Crystal	Space group	Method	Remark	Calculated band-gap energy [eV]	experimental value
Li2Mn3I8	R-3m	r2SCAN+rVV10	-	2.6	-
Ca4Mn2O7	Cmce	DFT (r2SCAN)	-	1.9	-
Ag2InGaO4	P2/m	hybrid DFT (HSE06)	-	1.7	-
Ag2InAlSe4	I-4	HSEsol	-	1.5	-
Na$_{5}$V$_{2}$N$_{5}$	C2/m	revTPSS	-	1.5	-
Cu$_{3}$SbS$_{3}$	P2$_{1}$2$_{1}$2$_{1}$	hybrid DFT (HSE06)	-	2.0	Cu3SbS3 (phase not stated): band gap 1.83 eV (approximate value)
SF$_{4}$ (sulphur tetrafluoride)	P2$_{1}$2$_{1}$2$_{1}$	hybrid DFT (HSE06)	-	6.7	-
SmGaTe$_{2}$	R$\bar{3}$m	hybrid DFT (HSE06)	4f levels left out	0.3	-
CdAlSbSe	R3m	G0W0 with spin-orbit coupling	-	1.4	-
Pb23CrSn8Te32	Cm	hybrid DFT (HSE06)	-	0.0	-
Ra$_{4}$TiAs$_{4}$	P$\bar{4}$3n	r2SCAN+rVV10	-	1.3	-
LaTi2N2	Immm	hybrid DFT (HSE06)	-	0.0	-